Calculated properties

MgAgCl$_{3}$ (magnesium silver chloride) in P$\bar{3}$1m, (10$\bar{1}$0) face, 11.4 Å film / DFT (r2SCAN) / theoretical direct band gap 3.507 eV
RuCo2Ni2Al5 in Amm2 / PET-OMat-S (machine-learned potential) / lowest zone-center optical phonon frequency (negative if imaginary) 92.56 cm⁻¹
Ti$_{4}$CuSi$_{4}$ (titanium copper silicide) in C2/m / MACE-MPA-0 (machine-learned potential) / shear modulus (VRH average) 86.55 GPa / VRH Young's modulus 217.3 GPa / VRH Poisson's ratio 0.256 / speed of sound (longitudinal, polycrystalline) 7.487 km/s / isotropic aggregate V$_{S}$ 4.290 km/s / Debye temperature from elastic constants 583.1 K
wolframite-type ScTaO$_{4}$, substitutional rhenium on the tantalum site, 1 in 4 / DFT (PBEsol) / ΔE$_{sub}$ 5.81 eV
ordered BaSe$_{0.25}$Te$_{0.75}$ in Cmmm, neutral vacancy on the tellurium sublattice (site 2 of 2), 32-atom cell / DFT (r2SCAN) (remark: doubtful: the moment doesn't fit the electron count, so bands are partly filled on this k-mesh) / theoretical largest spacing between adjacent energy levels near the Fermi level 1.329 eV / theoretical HOMO-LUMO gap 0.000 eV
Mn2Pt6Ni in Fmmm, (010) surface, 11.3 Å film / DFT (r2SCAN) (remark: not the ground state) / magnetic moment 1.16 μB/atom
ordered Mg$_{0.5}$Cd$_{0.5}$Se$_{0.75}$Te$_{0.25}$ in Cm, substitutional mercury on the cadmium site (next to 4 Se), 1 in 8 / hybrid DFT (HSE06) / theoretical largest spacing between adjacent energy levels near the Fermi level 1.801 eV / theoretical HOMO-LUMO gap 1.801 eV
Mg5Pt3 in I4/mcm, (100) surface, 10.2 Å film / DFT (PBEsol) / E$_{vac}$ − E$_{F}$ 3.84 eV
thortveitite-type Sc$_{2}$Ge$_{2}$O$_{7}$, substitutional manganese on the germanium site, 1 in 6 / DFT (r2SCAN) / cell spin magnetic moment 3 μ_B / maximum site-projected spin moment 2.411 μ_B
TaWSe3Te in P3m1 / r2SCAN+rVV10 / unit cell dimension a 3.432 angstrom / lattice constant c 26.58 angstrom
Rh-Pt compound RhPt$_{2}$ in I4$_{1}$/amd, (001) face, 11.6 Å film / DFT (PBEsol) / surface energy 2.62 J/m^2
KAuTe (potassium gold telluride) in P6$_{3}$/mmc, substitutional antimony on the tellurium site, 1 in 8 / DFT (LDA) (remark: doubtful) / cell spin magnetic moment 0.333 μ_B / maximum site-projected spin moment 0.034 μ_B
TaRhP (tantalum rhodium phosphide) in P31m, neutral carbon interstitial, 27-atom cell / DFT (r2SCAN) / maximum change in position of a host atom 0.258 angstrom
V-Mo compound VMo$_{2}$ in Cmcm / vdW-DF2 / heat of formation -0.11 eV per atom
ordered Sn$_{0.2}$Ge$_{0.8}$ in Cm, substitutional aluminum on the tin site (site 1 of 2), 1 in 6 / PET-OMAD-S (machine-learned potential) / ΔE$_{sub}$ -0.03 eV
IrRhZnSi (iridium rhodium zinc silicide) in F$\bar{4}$3m, (110) face, 6.3 Å film / hybrid DFT (HSE06) / E$_{vac}$ − E$_{F}$ 4.90 eV
FeCoPt in I4mm, (110) surface, 3.8 Å film / HSEsol (remark: doubtful: it includes the strain energy of another functional's geometry) / surface energy 2.23 J/m^2
Rb$_{2}$LiLuCl$_{6}$ (rubidium lithium lutetium chloride) in Fm$\bar{3}$m, substitutional selenium on the chlorine site, 8.33% Se / DFT (r2SCAN) / cell spin magnetic moment 1 μ_B
Sn$_{3}$Ge$_{3}$Se$_{2}$Te$_{4}$ in P1, substitutional antimony on the germanium site (site 3 of 3), 1 in 6 / hybrid DFT (HSE06) / theoretical largest spacing between adjacent energy levels near the Fermi level 0.535 eV / theoretical HOMO-LUMO gap 0.000 eV
YI$_{3}$ (yttrium iodide) in R$\bar{3}$, nanosheet, 2 layers / HSE06+D3 / cleaving energy 0.12 J/m^2
Cs$_{3}$KNiO$_{4}$ (cesium potassium nickel oxide) in Cm / optPBE-vdW (remark: doubtful: it includes the strain energy of another functional's geometry) / enthalpy of mixing ΔH$_{mix}$ from the C2/m end members Cs$_{4}$NiO$_{4}$ and K$_{4}$NiO$_{4}$ 10.40 meV/atom
6R-TaS$_{2}$ / rev-vdW-DF2 / D(E) averaged from about 0.4 eV below to about 0.4 eV above E$_{F}$ 0.522 states/eV per atom
Ba-Ca-Zn compound BaCa$_{4}$Zn in P4/mmm, (110) face, 8.1 Å film / DFT (PBEsol) / E$_{vac}$ − E$_{F}$ 2.70 eV
Ti-Mo-Al compound TiMoAl$_{6}$ in P4/mmm, substitutional silicon on the aluminum site (next to 8 Al and 4 Ti), 1 in 24 / DFT (r2SCAN) / ΔE$_{sub}$ 0.10 eV